DFT results

compound  symmetry  case  theory  computed band gap [eV]  expt.
PdAuO2  No. 194  -  r²SCAN  0.00  -
SnCdSe2  No. 186  with the lattice vectors of SnZnSe2  rev-vdW-DF2  0.00  -
KLi2SbS4  No. 121  under +3% shear between [110] and [001]  GGA-PBEsol  1.97  -
Hf2RuAu  No. 225  with the lattice vectors of Hf2RuCu  HSE  0.00  -
InVO2  R-3m  +1.5% shear strain between [0001] and [1-100]  GGA-PBEsol  0.00  -
Ru2Al3  P-3m1  -  GGA-PBEsol  0.00  -
Cd2Mg5Te7  R3m  -  r²SCAN  2.13  -
MgPb2SnSe4  No. 10  -  LC-ωPBE  3.76  -
Mg2LaCu2  No. 139  -  HSE  0.00  -
RbBaHgSb  F-43m  on the lattice of KBaHgSb  MS2  0.83  -
Cd3ZnSe3Te  No. 8  uniaxial strain ∥ [100]: +0.75%  GGA-PBEsol  0.37  -
A15 Nb3Ir  -  -  SCAN  0.00  band gap 0 eV (A15, a metal, no gap)